Computed values

With CCSD(T)//ωB97X-D3(BJ), we obtain for the gas-phase electron-impact dissociative ionization Mg(NCO)2 + e⁻ → NCO⁺ + Mg(NCO) + 2e⁻ (remark: not checked against measurements) a thermochemical threshold energy at 0 K of 16.50 eV.
With r2SCAN+rVV10, we obtain for HNEtMe adsorbed on hydroxylated monoclinic HfO2(-111), with 2.3 terminal OH and 2.3 bridging OH per nm² (0.76 intact molecules per nm²) a shortest bond from adsorbate N to surface Hf of 2.44 Å, a shortest hydrogen bond (N-H···O, from the adsorbate's H to the acceptor) of 1.86 Å, a largest change in C-N bond length on adsorption of 0.027 Å, a largest change in N-H bond length on adsorption of 0.015 Å and a largest change in C-H bond length on adsorption of -0.013 Å.
With PBEsol on r2SCAN geometries, we obtain for Al diffusion by exchange with a vacancy in titanium disilicide (TiSi2) (Fddd, orthorhombic) (substitutional on the Si site, paired with V_Si, lattice parameters a < b < c) (remark: not checked against measurements; activation energies built on it missed their lab check) a migration barrier (in all three dimensions) of 0.78 eV and a top of the highest hop in which the guest moves (above the lowest guest-vacancy pair) of 0.51 eV.
With ωB97M-V/C-PCM//B3LYP-D4, we obtain for aqueous-phase Ge–Si bond scission in the SiGe model cluster Ge(SiH3)(OH)2-SiH3 by H2O with the assistance of ethylenediamine (EDA) (3 additional explicit water molecules, 1 M etchant, associative mechanism) (remark: this method missed its lab check) a Gibbs energy of the reactant complex relative to the separated reactants (25 °C) of 7.6 kJ/mol, a Gibbs energy of the first intermediate relative to the separated reactants (adduct, 25 °C) of 36.4 kJ/mol, a Gibbs energy of the second transition state relative to the separated reactants (Ge-Si breaks, 25 °C) of 90.2 kJ/mol, a Gibbs energy of the second intermediate relative to the separated reactants (with the bond broken and a new group on the center, 25 °C) of 86.2 kJ/mol, a Gibbs energy of the third transition state relative to the separated reactants (H transfer, 25 °C) of 90.9 kJ/mol and a Gibbs energy of the product complex relative to the separated reactants (25 °C) of -19.1 kJ/mol.
With PBEsol (partly with r2SCAN force constants) + T-matrix and Boltzmann transport, we obtain for C_N in wurtzite aluminum nitride (P63mc, hexagonal) (neutral spin-1/2 defects at 1×10²⁰ cm⁻³, direction-averaged) (remark: the same calculation in r2SCAN missed its lab check; leaves out scattering by the defect's spin or reorientation; from a small supercell, whose images affect the defect strongly; rough, as a distortion around the defect is nearly unstable; the force constants are rough; sensitive to a small gap between the defect's levels) a reduction of the lattice thermal conductivity at 300 K of 68 % and an added thermal resistivity at 300 K of 6.9 m K/kW.
With rev-vdW-DF2, we obtain for the reaction Ti(CH3CH(CH3)O)* + H* → Ti* + CH3CH(CH3)OH* on Al-terminated γ-TiAl(110) (remark: this method missed its lab check; the saddle is only one stage's, and another may be higher; DFT didn't follow the whole path) an activation barrier from the separately adsorbed reactants of 2.24 eV.
Calculations on the reaction CH3O3S* + H2 → MeSO3H + H* at a full inhibitor layer of methanesulfonic acid (bound by MeSO3H → CH3SO3* + ½ H2; 5.4 per nm²) on bare Cu(111) (1.48 nm² cell, gas at 10 Pa) with transition-state theory on r2SCAN+rVV10 (remark: this method missed its lab check on layers' densities and losses; the loss may only thin the layer) yield a log10 of the net rate per site in s⁻¹, ignoring competing reactions (150 °C) of -5.0, a log10 of the net rate per site in s⁻¹, ignoring competing reactions (250 °C) of -3.6, a log10 of the net rate per site in s⁻¹, ignoring competing reactions (350 °C) of -2.7 and a log10 of the net rate per site in s⁻¹, ignoring competing reactions (450 °C) of -2.0.
Calculations on the symmetric tilt grain boundary (105)[010] of C11b-type MoSi2 with DFT-r2SCAN yield a shortest Mo-Mo distance of 3.14 Å, a shortest Mo-Si distance of 2.42 Å and a shortest Si-Si distance of 2.31 Å.
Calculations on a Zn atom (bonded to 5 O; 2.93 Å from the defect) at interstitial H (charge +1; as a hydroxyl; nearest metals Ga at 2.5 Å, Ga at 2.6 Å, Ga at 2.7 Å, In at 2.8 Å and Zn at 2.8 Å) in non-crystalline InGaZnO4 formed by cooling at 270 kelvin per picosecond with LAK on r2SCAN geometries (remark: such values missed their lab check; a learned potential made the glass) yield a quadrupole coupling C_Q of ⁶⁷Zn of -13.2 MHz.
Calculations on F_Ge in zinc-blende GeSi (F-43m, cubic) with DFT-HSE06 yield a highest stable charge of 1 e and a lowest stable charge of -1 e.
With DFT-r2SCAN, we obtain for an In atom (bonded to 6 O; 2.55 Å from the defect) at an O vacancy holding one H (charge +1; as H on metal; the missing O was bonded to 2 In and 2 Zn; nearest metals Zn at 1.8 Å, Zn at 1.9 Å, In at 2.0 Å, In at 2.6 Å and In at 3.7 Å) in amorphous phase of In-Ga-Zn-O with 4:2:3 cation stoichiometry (remark: not checked against measurements; a learned potential made the glass; without the cell's charged background, about 0.2 eV higher per unit of positive charge; with the core hole its sign may differ) an initial-state In 1s binding-energy shift (relative to its element's mean in the defect-free film) of 0.31 eV and an initial-state In 1s binding-energy shift (relative to the same atom without the defect) of 0.21 eV.
Calculations on the etch step (*NH)2(*O)SiF + HF(g) + HF(g) → (*NH)(*O)SiF2···*NH2 + HF(g) (HF adding across the Si-N back bond, with a second HF as the proton's relay; NH in place of two of the site's O neighbours) on hydroxylated α-cristobalite SiO2(101) with 4.9 single silanols per nm² (1.63 nm² surface cell) with HSE06-D3(BJ)//r2SCAN+rVV10 (remark: r2SCAN+rVV10 missed its lab check on barriers; a higher saddle may lie on the way; the saddle covers only a later part of the step) yield an activation barrier (from the adsorbed state) of 0.46 eV and a transition-state energy (relative to the separated reactants) of -0.52 eV.
With r2SCAN+rVV10, we obtain for a single Cu adatom on Co(0001) with 0.25 ML Mg substituted into the top layer (remark: not checked against measurements; the added element's arrangement is assumed) a hopping diffusion barrier in the easiest direction of 0.641 eV.
Calculations on the gas-phase reaction GaMe2(OEt) → GaHMe2 + MeCHO with ωB97M(2)//PBE0-D3(BJ) (remark: not checked against measurements; the saddle lies below the separated products) yield an activation enthalpy at 298 K (one step) of 131.7 kJ/mol.
Calculations on a Ga atom (bonded to 4 O at 1.85 to 1.87 Å; 5.2 Å into the amorphous InGaZnO4 from the interface) in a stack of a-SiO2-coated a-InGaZnO4 with DFT-HSE06 (remark: one small model of the interface) yield an intrinsic-atomic-orbital (IAO) charge of Ga (ground state) of 1.07 e.
Calculations on the Cu_Zn-v_Zn complex in B4 zinc oxide (charge -1, spin 1, about Cs symmetry, nucleus: Cu with 4 O at 1.82 to 1.93 Å, part of the defect and with the most spin) with r2SCAN on HSE06 geometries (remark: transition-metal guests' couplings missed their lab check; much of the isotropic part may be the PAW potential's error; the orbital term is left out, and may be large) yield an isotropic ⁶³Cu hyperfine coupling a of -166 MHz.
With scalar-relativistic LDA, we obtain for a free pair of neutral oxygen and technetium atoms (lowest electronic state found, relative to the separated-atom limit) (remark: not checked against measurements) an interaction energy (1 Å apart) of 29.55 eV, an interaction energy (1.1 Å apart) of 13.04 eV, an interaction energy (1.2 Å apart) of 3.330 eV, an interaction energy (1.3 Å apart) of -2.274 eV, an interaction energy (1.4 Å apart) of -5.271 eV and an interaction energy (1.5 Å apart) of -6.598 eV.
Calculations on Sr_C in 4H-silicon carbide (P63mc, hexagonal) (site 2a, first coordination shell 4 × Si, average site–Si distance 1.89 Å) with DD-RSH-CAM yield a lowest stable charge of -1 e.
Calculations on a free pair of neutral tantalum and iridium atoms (lowest state identified, atoms colliding head-on, vs. initial relative kinetic energy) with scalar-relativistic LDA (remark: not checked against measurements) yield a distance of closest approach (at 300 eV) of 0.982 Å, a distance of closest approach (at 1000 eV) of 0.761 Å and a distance of closest approach (at 3000 eV) of 0.579 Å.
With RPBE on rescaled r2SCAN geometries, we obtain for C trapped at a vacancy in Ir (Fm-3m) (C next to 5 Ir) (remark: not checked against measurements) a binding energy of interstitial C to the vacancy (positive if they attract, without zero-point energy) of 0.99 eV and a binding energy of interstitial C to the vacancy (positive if they attract, with zero-point energy from r2SCAN) of 0.99 eV.
With r2SCAN+rVV10, we obtain for Er-doped wurtzite GaN with Er on 41.7% of cation sites (cell and ions relaxed to zero stress, one Ga28Er20N48 SQS cell, single ferroelectric domain) (remark: not checked against measurements) a piezoelectric constant e33 of 1.94 C/m², a piezoelectric constant e31 of -0.61 C/m², a piezoelectric constant e15 of -0.32 C/m² and a piezoelectric constant e31,f of a clamped film of -1.83 C/m².
Calculations on the dissociative attachment of a free electron to SiHFBrI (gas phase, products SiHFBr⁻ and I) with CCSD(T)//ωB97X-D3(BJ) (remark: not checked against measurements) yield a thermochemical threshold energy at 0 K of 0.97 eV.
Calculations on the initial uptake of MoO2Cl2 after the inhibitor 3-hexyne (100 Pa; a layer with a one-molecule gap in each cell wherever it stays) on bare Co(0001) versus amorphous HfO2 with 6.7 OH per nm² (precursor at 10 Pa) with transition-state theory on optB88-vdW//r2SCAN+rVV10 (no better than guessing on published processes) (remark: r2SCAN+rVV10 missed its lab check on sticking probabilities; first steps on ideal surfaces, not a film's selectivity; one patch of a glass that a learned potential made; the limits are for a further step that takes 1 s or no time; this approach missed its lab check on selectivity; uptake on Co(0001) may be too high) yield a lower limit of log10 of the uptake rate on Co(0001) over that on HfO2 (550 °C) of -2.9 and a upper limit of log10 of the uptake rate on Co(0001) over that on HfO2 (550 °C) of 0.1.
Calculations on the gas-phase dissociation TeI4 → TeI3 + I with ωB97M-V//ωB97X-D3(BJ) (remark: not checked against measurements) yield a bond dissociation energy at 0 K of 0.95 eV.
Calculations on atomic O adsorbed on Ru/Si-terminated CsCl-type RuSi(110) precovered with 13.4 O per nm² (surface cell area 0.97 nm²) with rev-vdW-DF2 (remark: this method missed its lab check on clean surfaces; the surface itself rearranges; the layer rearranges into a lower form than its reference; may include a further rebuilding of the surface) yield a formation energy (against H2O(g) and H2(g)) of -0.53 eV and a change in adsorption energy from the clean surface (positive if weaker) of -0.30 eV.
Calculations on the gas-phase dissociative electron attachment e⁻ + PhEt → CH2Ph⁻ + CH3 (parent molecule: ethylbenzene) with B2GP-PLYP-D3(BJ)//ωB97X-D3(BJ) (remark: not checked against measurements) yield a thermochemical threshold energy at 0 K of 2.38 eV.
With HSE06-D3//r2SCAN+rVV10, we obtain for tricarbonyl(2,3-dimethylbutadiene)ruthenium adsorbed on hydroxylated anatase TiO2(001), with 4.7 terminal OH per nm² (0.78 intact molecules per nm²) (remark: not checked against measurements; the real surface's reconstruction is left out) an adsorption energy (negative if bound) of -0.90 eV.
With RPBE, we obtain for C_i at the asymmetric Σ27 GB of fcc Rh, (1 -4 1)/(-11 -4 5), θ = 35.4° (position 41 in the MLIP stability order of 129 sites (most stable = 1), coverage of 1.09 solute atoms per nm²) (remark: not checked against measurements) a segregation energy from its most stable site in bulk Rh (negative if bound) of -0.35 eV.
With DFT-r2SCAN, we obtain for an O vacancy with added NH near the interface of amorphous Al2O3 on amorphous In3GaZn2O8 (0.4 Å into the amorphous Al2O3 from interface 1) (remark: one site in one model; a lower structure may be missing; not checked against measurements) a binding energy (positive if bound) relative to a free NH radical (Fermi level at the VBM of amorphous In3GaZn2O8) of 0.19 eV, a binding energy (positive if bound) relative to a free NH radical (Fermi level at mid-gap of amorphous In3GaZn2O8) of 1.37 eV and a binding energy (positive if bound) relative to a free NH radical (Fermi level at the CBM of amorphous In3GaZn2O8) of 2.55 eV.
Calculations on the gas-phase dissociative ionization e⁻ + SbCl2(NMe2) → SbCl(NMe2) + Cl⁺ + 2 e⁻ with CCSD(T)//ωB97X-D3(BJ) (remark: not checked against measurements) yield a thermochemical threshold energy at 0 K of 16.40 eV.
With DD-r2SCAN, we obtain for Mg_Si in beta-silicon nitride (net magnetization 2 μB (q = 0), 1 μB (q = -1)) (remark: from an extrapolated curve; such values missed their lab check) a relaxation energy (charge 0, from the geometry of charge -1) of 0.73 eV and a Huang Rhys factor (charge 0, from the geometry of charge -1) of 9.9.
Calculations on CH2CNH adsorbed on Ni/Si-terminated NiSi(111) with rev-vdW-DF2 (remark: this method missed its lab check on binding energies) yield a harmonic free energy of adsorption at 10 Pa (200 °C) of -1.17 eV, a harmonic free energy of adsorption at 10 Pa (300 °C) of -0.87 eV and a harmonic free energy of adsorption at 10 Pa (400 °C) of -0.58 eV.